orthorhombic HHgOF (space group P2_12_12_1), S substituting for O, 1 in 8; r2SCAN+D3(BJ); calculated largest spacing between adjacent energy levels near the Fermi level: 1.603 eV; calculated HOMO-LUMO gap: 1.603 eV
monoclinic Cd4HgZn2S7 (space group Cm), Sb substituting for S (site 3 of 7), 1 in 21; TASK; calculated largest spacing between adjacent energy levels near the Fermi level: 1.074 eV; calculated HOMO-LUMO gap: 0.786 eV
Sc2TaNbO8 (space group Immm), N substituting for O (next to 2 Sc and 1 Ta), 12.5% N; HSE06; calculated largest spacing between adjacent energy levels near the Fermi level: 1.534 eV; calculated HOMO-LUMO gap: 1.534 eV; total spin magnetic moment of the cell: 1 Bohr magnetons; maximum spin magnetic moment on a single atom: 0.634 Bohr magnetons
K3BiO4 (space group P-1), neutral K vacancy (site 1 of 3), 32-atom cell; DD-RSH-CAM; calculated largest spacing between adjacent energy levels near the Fermi level: 4.761 eV; calculated HOMO-LUMO gap: 4.761 eV; total spin magnetic moment of the cell: 1 Bohr magnetons; maximum spin magnetic moment on a single atom: 0.902 Bohr magnetons